Calculated properties

When Ag2GeMgTe4 in I-42m (evaluated at temperature T = 300 K) is calculated with r²SCAN+rVV10, the ω at 50% κ_ph accumulation is 28 cm-1 and the ω at 90% κ_ph accumulation is 82 cm-1.
When ZnIn2VO6 in P1 (at 300 K) is calculated with r²SCAN+U, the ω at 50% κ_ph accumulation is 52 cm-1 and the ω at 90% κ_ph accumulation is 137 cm-1.
When Co2Mn3O8 in Pmn21 (evaluated at temperature T = 600 K) is calculated with r²SCAN+U, the ω at 50% κ_ph accumulation is 84 cm-1 and the ω at 90% κ_ph accumulation is 166 cm-1.
When AsCoO4 in I41md (evaluated at temperature T = 600 K) is calculated with r²SCAN+U, the ω at 50% κ_ph accumulation is 131 cm-1 and the ω at 90% κ_ph accumulation is 309 cm-1.
We ran r²SCAN+U on mullite-type LaMn2O5 (evaluated at temperature T = 300 K) and found that its ω at 50% κ_ph accumulation is 62 cm-1 and its ω at 90% κ_ph accumulation is 180 cm-1.
When LiNbO2 (lithium niobite) in R3m (evaluated at temperature T = 600 K) is calculated with r²SCAN, the ω at 50% κ_ph accumulation is 146 cm-1 and the ω at 90% κ_ph accumulation is 314 cm-1.
When Cl2ORu in Immm (evaluated at temperature T = 300 K) is calculated with r²SCAN+rVV10 (remark: These force constants put the top of the spectrum at 860 cm⁻¹, where frozen waves give 912, so the fit is doubtful), the ω at 50% κ_ph accumulation is 94 cm-1 and the ω at 90% κ_ph accumulation is 327 cm-1.
We ran r²SCAN+rVV10 on K3S3SbSe in R3c (evaluated at temperature T = 300 K) and found that its ω at 50% κ_ph accumulation is 40 cm-1 and its ω at 90% κ_ph accumulation is 143 cm-1.
When 2H-aluminium phosphide (evaluated at temperature T = 600 K) is calculated with r²SCAN, the ω at 50% κ_ph accumulation is 108 cm-1 and the ω at 90% κ_ph accumulation is 207 cm-1.
When CrFO4S in C2/c (evaluated at temperature T = 600 K) is calculated with r²SCAN+U, the ω at 50% κ_ph accumulation is 79 cm-1 and the ω at 90% κ_ph accumulation is 385 cm-1.
When BaCo3(P2O7)2 in P21/c (at 600 K) is calculated with r²SCAN+U, the ω at 50% κ_ph accumulation is 55 cm-1 and the ω at 90% κ_ph accumulation is 221 cm-1.
When Zn4Se3S in P-43m (at 600 K) is calculated with r²SCAN, the ω at 50% κ_ph accumulation is 38 cm-1 and the ω at 90% κ_ph accumulation is 91 cm-1.
When CoSO4 (cobalt sulphate) in Pnma (evaluated at temperature T = 300 K) is calculated with r²SCAN+U, the ω at 50% κ_ph accumulation is 70 cm-1 and the ω at 90% κ_ph accumulation is 206 cm-1.
When O6SrTeV in P312 (evaluated at temperature T = 600 K) is calculated with r²SCAN, the ω at 50% κ_ph accumulation is 67 cm-1 and the ω at 90% κ_ph accumulation is 250 cm-1.
When CaS4Tm2 in Pnma (evaluated at temperature T = 600 K) is calculated with r²SCAN, the ω at 50% κ_ph accumulation is 42 cm-1 and the ω at 90% κ_ph accumulation is 115 cm-1.
When AuIn2 in Fm-3m (at 300 K) is calculated with r²SCAN, the ω at 50% κ_ph accumulation is 33 cm-1 and the ω at 90% κ_ph accumulation is 100 cm-1.